crystal & symmetry & case & functional & remark & result \\
\hline
wurtzite ZnO & No. 186 & Li$_{\mathrm{Zn}}$–Li$_{\mathrm{Zn}}$, charge -1, spin 1/2, about C1 symmetry, nucleus: Zn with 4 O at 1.94 to 1.99 Å, 1.99 Å from the atom with the most spin & r2SCAN on HSE06 geometries & the isotropic part lacks core polarization & isotropic hyperfine coupling constant of ⁶⁷Zn -21.2 MHz; axial hyperfine parameter b(⁶⁷Zn) (where A∥ = a + 2b) 3.12 MHz \\
gas-phase reaction Al(CH$_3$)F$_2$ + HF → AlF$_3$ + CH$_4$ & - & - & CCSD(T)//ωB97X-D3(BJ) & - & ΔH of reaction at 298 K -165.3 kJ mol⁻¹ \\
single F atom on free-standing single-layer 1H-WSe$_2$ with a monovacancy in the upper Se plane & - & - & r2SCAN+rVV10 & r2SCAN+rVV10 missed the one such barrier measured; bonds of the sheet break open; the atom probably desorbs more easily than it passes & permeation barrier from above, referenced to the landing site 5.07 eV; ΔE‡ for passage from below, landing-site reference 2.42 eV \\
amorphous InGaZnO_x (In/Ga/Zn molar ratio 3/2/1) & - & O atom (bonded to 2 Ga and 1 Zn; 3.84 Å from the defect) at interstitial H (charge -1; as a hydroxyl; nearest metals Zn at 2.4 Å, Zn at 2.6 Å, Ga at 2.7 Å, In at 2.7 Å and In at 3.0 Å) & LAK on r2SCAN geometries & such values missed their lab check; a learned potential made the glass; metals trap two of the electrons, and in HSE06 such forms are almost never as stable as charge +1; includes a lasting rearrangement of the glass & oxygen-17 quadrupolar coupling C_Q 5.82 MHz \\
N-adatom 2×2 surface of InN(0001), covered with H & - & reaction GeH4(g) + H* → GeH3* + H2(g) (exchange with a surface group; the molecule's H atom bonds to the surface group's H atom, and the rest of the molecule stays on the surface) at a surface N adatom, 1.30 nm² surface cell & transition-state theory on HSE06-D3(BJ)//r2SCAN+rVV10 & not checked against measurements & lg(r/s⁻¹) per free surface site, gas → TS, 1 Torr, 400 °C -5.8; lg(r/s⁻¹) per free surface site, gas → TS, 1 Torr, 550 °C -4.2; lg(r/s⁻¹) per free surface site, gas → TS, 1 Torr, 700 °C -3.0 \\
clean (-111) face of HfO$_2$ in the monoclinic phase & - & O atom (bonded to C, and to Hf of the surface) of intact adsorbed EtCOOH, adsorption density 0.76 nm⁻² & HSE06 ΔSCF on r2SCAN+rVV10 geometries & not checked against measurements; at best metastable, as a reacted form is lower; a bond of the surface opens & O 1s CLS relative to O bonded to C in gas-phase propanoic acid -1.69 eV \\
amorphous In-Zn oxide (In:Zn = 1:1) & - & Zn atom (bonded to 4 O at 1.89 to 2.08 Å), defect-free, quenched sample 5 & r2SCAN with semicore states & such values missed their lab check; a learned potential made the glass & nuclear quadrupole coupling constant C_Q of ⁶⁷Zn -28.3 MHz \\
c-BN & - & Mg$_{\mathrm{B}}$–C$_{\mathrm{B}}$, charge +1, spin 1/2, about Cs symmetry, nucleus: B with 4 N at 1.52 to 1.57 Å, 1.52 Å from the atom with the most spin & HSE06 & in a test radical the isotropic part was over 25% off the all-electron value & a$_{iso}$(¹¹B) -18.2 MHz; ¹¹B anisotropic hyperfine constant b (A∥ = a + 2b) 1.49 MHz \\
β-phase Si$_3$N$_4$ (0001) surface with areal densities of 6.0 NH$_2$/nm² and 6.0 NH/nm² & - & band of the bend of CH bonded to two C and Ru (mixed with the C-C stretch of CH bonded to two C and Ru; the highest in wavenumber of 4 such; one mode per cell) at the reacting site after the step N-H* + Ru(EtCp)(dmpd) → N-Ru(EtCp)* + Hdmpd (dmpd = 2,4-dimethylpentadienyl), cell area 1.5 nm² & PBEsol & not checked against measurements; the product may have lower forms & IR intensity per cell with the field normal to the surface 0.0 km/mol \\
ordered In$_{0.25}$Al$_{0.75}$As & No. 215 & K$_{\mathrm{i}}$, alloy with an ordered atomic arrangement & HSE06 & the carriers may be the host's own; a lower state may be missing; a further charge may be stable; this method missed its lab check & only stable charge state q 1 e \\
P dopant at the coincidence-matched Ru(0001)–Ti(0001) heterointerface & - & one solute per 1.01 nm² of interface, lattice-matched at 16:13 surface cells with a 13.9° twist, mismatch strain of 2.2% and 2.2% taken up by Ti & PBEsol & the same calculation in r2SCAN missed its lab check; an idealized interface, with no sites tried inside the Ti; a lower structure may exist; the conductor would break within itself first & change in ideal work of separation per segregant atom, Rice-Wang thermodynamic model, segregant on the Ru fracture surface (negative if embrittling) -0.88 eV \\
InGaZnO$_4$ quenched into the amorphous state at 3 K ps⁻¹ & - & In atom (neighbours O at 2.13, 2.16, 2.18 and 2.19 Å; H at 1.78 Å; nearest metal Zn at 3.13 Å; 1.78 Å from the defect) at interstitial H (charge -1; as H on metal; nearest metals In at 1.8 Å, Zn at 2.5 Å, Ga at 2.9 Å, In at 3.1 Å and Ga at 3.1 Å) & r2SCAN & such values missed their lab check, which had only other elements; a learned potential made the glass; usually not the lowest form at this charge; includes a lasting rearrangement of the glass; the sign means little, as η is near 1 & ¹¹⁵In quadrupole coupling C_Q (eQV_zz/h) 389 MHz; EFG tensor asymmetry 0.93 \\
amorphous InGaZnO_x (In/Ga/Zn molar ratio 1/1/4) & - & In atom (neighbours O at 2.06, 2.08 and 2.08 Å; nearest metal In at 3.27 Å; 2.82 Å from the defect) with the most spin in its sphere at an O vacancy holding one H (charge 0; as H on metal; the missing O was bonded to 1 Ga and 2 Zn; nearest metals Ga at 1.9 Å, Zn at 2.0 Å, Zn at 2.3 Å, In at 2.8 Å and Zn at 3.5 Å) & HSE06 on r2SCAN geometries & not checked against measurements; a learned potential made the glass; it may ionize in a larger cell; this method's Ga and In couplings were 30 to 70% too small in two measured radicals; the isotropic part lacks core polarization; this form is never the stable one in HSE06 & ¹¹⁵In isotropic hyperfine coupling constant 4961 MHz; smallest-magnitude principal value of the ¹¹⁵In hyperfine tensor 4863 MHz; ¹¹⁵In hyperfine interaction along the principal axis of second-strongest coupling 4868 MHz; largest-magnitude principal value of the ¹¹⁵In hyperfine tensor 5152 MHz \\
amorphous In-Ga-Zn oxide (In:Ga:Zn = 2:1:2) & - & In atom (bonded to 4 O at 2.04 to 2.15 Å), defect-free, quenched sample 7 & r2SCAN with semicore states & such values missed their lab check, which had only other elements; a learned potential made the glass & ¹¹⁵In quadrupole coupling C_Q (eQV_zz/h) 274 MHz \\
amorphous ternary oxide containing indium and zinc in a mole ratio of 5 to 1 & - & O atom (bonded to 3 In and 1 Zn; 3.26 Å from the defect) at an O vacancy (charge 0; the missing O was bonded to 2 In and 2 Zn; nearest metals In at 1.6 Å, Zn at 1.9 Å, In at 2.2 Å, Zn at 2.7 Å and In at 3.8 Å) & r2SCAN & not checked against measurements; a learned potential made the glass; it may ionize in a larger cell; with the core hole its sign may differ & initial-state O 1s core-level binding energy shift relative to the O average in the defect-free film 0.19 eV; O 1s BE shift (initial state only, same atom, defective minus pristine) 0.04 eV \\
oxygen vacancy with incorporated nitrogen near the interface of amorphous HfO$_2$ on amorphous SiO$_2$, model 2 & - & at a depth of 1.0 Å in amorphous HfO$_2$ from interface 1 & TASK & one site in one model; shallow levels aren't counted; includes a wider rearrangement of the stack; a more oxidized form may be more stable & q(E$_F$ = E$_{VBM}$), a-HfO$_2$ 5 e; stable charge state with the Fermi level at the conduction band minimum of a-HfO$_2$ -1 e \\